Computed values

At the DFT (PBE) level, the (010) surface of NbW (space group Cmme) (6.9 Å film) shows a density of states within about 0.2 eV of the Fermi level of 1.001 states/eV per atom.

According to r2SCAN meta-GGA, white tin (Sn) has a density of states within about 0.4 eV of the Fermi level of 0.429 states/eV per atom.

According to DFT-LDA, the (010) monoclinic CrVH surface (space group No. 8) (7.2 Å film) (remark: doubtful) has a work function of 4.17 eV.

According to DFT (PBE), the (111) surface of Co (space group Fm-3m) (4.0 Å film) has a density of states within about 0.2 eV of the Fermi level of 0.754 states/eV per atom, a spin polarisation near the Fermi level of -57.63 % and a largest spin moment on one atom of 1.738 μB.

At the PET-OMAD-S (machine-learned potential) level, the (110) tetragonal Hf5CN4 surface (space group No. 87) (5.1 Å film) shows a surface energy of 2.23 J/m2.

According to DFT-LDA, Sn-site Zr (next to 5 S and 1 Se) in a sheet of ordered SnS1.5Se0.5 (1 in 12) has an ionization potential of 6.30 eV.

At the r2SCAN+D3(BJ) level, trigonal ordered In0.25Ga0.75S (space group No. 156) shows a lattice constant a of 3.644 Å and a lattice constant c of 15.81 Å.

According to r2SCAN meta-GGA, neutral C at an interstitial site in trigonal MoTaN2 (space group No. 164) (32-atom cell) has a density of states within about 0.4 eV of the Fermi level of 0.394 states/eV per atom.